First-principles data

* Ti3Pt2Ga2 [C2/m]: r2SCAN meta-GGA electron occupation of the 4p subshell per gallium atom 2.5, gallium 4p band centre (filled states only, Fermi level at zero) -3.63 eV
* Bi3AlS6 [Cmc21]: r2SCAN+rVV10 electron occupation of the 6s subshell per bismuth atom 2.0, occupied Bi 6s band centre relative to the VBM -9.70 eV, electron occupation of the 6p subshell per bismuth atom 2.1, electron occupation of the 3p subshell per aluminum atom 1.7, electron occupation of the 3p subshell per sulfur atom 4.7, occupied S 3p band centre relative to the VBM -2.10 eV
* KCu₃Te₂ [C2/m]: r2SCAN meta-GGA electron occupation of the 5p subshell per tellurium atom 4.9, occupied Te 5p band centre relative to the VBM -3.54 eV
* Sr2Ag3AuIn4 [P-4m2]: r2SCAN meta-GGA electron occupation of the 5p subshell per indium atom 2.5, indium 5p band centre (filled states only, Fermi level at zero) -2.35 eV
* Au₃InSn [Pmmn]: r2SCAN meta-GGA electron occupation of the 5s subshell per tin atom 1.7, tin 5s band centre (filled states only, Fermi level at zero) -7.06 eV, electron occupation of the 5p subshell per tin atom 2.6, tin 5p band centre (filled states only, Fermi level at zero) -3.59 eV
* La₂Pt₄Sn₃Sb [P-4m2]: r2SCAN meta-GGA electron occupation of the 5s subshell per tin atom 1.4, tin 5s band centre (filled states only, Fermi level at zero) -7.96 eV, electron occupation of the 5p subshell per tin atom 2.7, tin 5p band centre (filled states only, Fermi level at zero) -3.44 eV, electron occupation of the 5s subshell per antimony atom 1.6, antimony 5s band centre (filled states only, Fermi level at zero) -10.27 eV
* PbAl₃(BO₃)₄ [R32]: r2SCAN meta-GGA electron occupation of the 2p subshell per boron atom 1.0, boron 2p band centre (filled states only, Fermi level at zero) -5.85 eV, electron occupation of the 2p subshell per oxygen atom 5.0, oxygen 2p band centre (filled states only, Fermi level at zero) -4.11 eV
* Pd₄CuSb₂ [P4/mmm]: r2SCAN meta-GGA electron occupation of the 5p subshell per antimony atom 3.4, antimony 5p band centre (filled states only, Fermi level at zero) -4.34 eV